Simulation summary

The reaction H(g) → H(surface) on GaAs(110) surface carrying 5.9 adsorbed hydrogen atoms per nm², with no adsorbates beforehand (cell area 1.35 nm²) was studied in HSE06//r²SCAN+rVV10 (remark: r2SCAN+rVV10 missed its lab check on metals), where its average reaction energy from zero to this coverage equals -2.39 eV.
Within r²SCAN on HSE06 geometries, a Cl<sub>C</sub>-Si<sub>C</sub> pair in 4H-SiC (space group P6<sub>3</sub>mc, No. 186) (4H polytype, charge +2, spin 1/2, on the hexagonal site of C and the quasi-cubic site of C, about Cs symmetry, nucleus: Si with 4 C at 1.88 to 1.89 Å and 1 Si at 2.64 Å, 2.64 Å from the atom with the most spin, mean of 2 alike) (remark: the isotropic part lacks core polarization) is found to have a ²⁹Si Fermi contact term of -28.2 MHz and an anisotropic ²⁹Si hyperfine constant b (A∥ = a + 2b) of -0.65 MHz.